rev-vdW-DF2 gives pyrrole adsorbed on bare Rh(111) (molecularly adsorbed at 1.01 per nm²) (remark: the same calculation in r2SCAN+rVV10 missed its lab check) an adsorption energy (negative if bound) of -2.05 eV. rev-vdW-DF2//r2SCAN+rVV10 gives HfCp(NMe2)3 adsorbed on β-Si3N4(0001) with 6.0 NH2 and 6.0 NH per nm² (molecularly adsorbed at 0.67 per nm²) (remark: not checked against measurements) an adsorption energy (negative if bound) of -0.65 eV. HSE06-D3//r2SCAN+rVV10 gives TiCp2Me2 adsorbed on α-cristobalite SiO2(101) with 4.9 single silanols per nm² (coverage 0.61 per nm², intact) (remark: the same calculation in r2SCAN+rVV10 missed its lab check) an adsorption energy (negative if bound) of -0.90 eV. HSE06-D3//r2SCAN+rVV10 gives GeH4/Ge(100)-p(2×2), clean surface with buckled dimers (molecularly adsorbed at 0.78 per nm²) (remark: the same calculation in r2SCAN+rVV10 missed its lab check; at best metastable, as a reacted form is lower in r2SCAN+rVV10) an adsorption energy (negative if bound) of -0.50 eV.